Compound & Case & Theory & Remark & Overall reaction energy per atom removed [eV] \\
\hline
surface-chlorinated monoclinic HfO$_{2}$($\bar{1}$11) (Cl coverage: 9.2 atoms/nm²) & reaction Hf* + 4 Cl* + DME(g) → Hf vacancy + HfCl4(DME)(g) (DME = 1,2-dimethoxyethane) at a top Hf atom (originally bonded to 4 O and 3 Cl), 1.31 nm² surface cell & ωB97M-V//r²SCAN+rVV10 & not checked against measurements; includes the strain of a crowded layer; may include a rearrangement of the surface & 0.28 \\
HfF4(100) with one added HfF4 unit & reaction Hf* + 4 F* + 2 PMe3(g) → HfF4(PMe3)2(g) at the added Hf atom (originally bonded to 6 F), 1.52 nm² cell & rev-vdW-DF2//r²SCAN+rVV10 & not checked against measurements & -0.12 \\
defective α-AlF$_{3}$(01$\bar{1}$2) surface with one AlF$_{3}$ added as an ad-unit & reaction Al* + 3 F* + 2 H(Me2amd)(g) → AlF(Me2amd)2(g) + 2 HF(g) (Me2amd = N,N'-dimethylacetamidinate) at the added Al atom (originally bonded to 5 F), 1.92 nm² surface cell & RPBE//r²SCAN+rVV10 & r2SCAN+rVV10 missed its lab check on which materials etch & 2.35 \\
amorphous-phase Al$_{2}$O$_{3}$, θ(F) = 7.2 nm⁻² & reaction Al* + 3 F* + 3 SiI4(g) → Al vacancy + AlI3(g) + 3 SiFI3(g) at a top Al atom (originally bonded to 2 O and 2 F), 1.11 nm² surface cell & HSE06-D3(BJ)//r²SCAN+rVV10 & r2SCAN+rVV10 missed its lab check on which materials etch; one patch of a glass that a learned potential made; the surface is metastable, as it has a lower form & 2.65 \\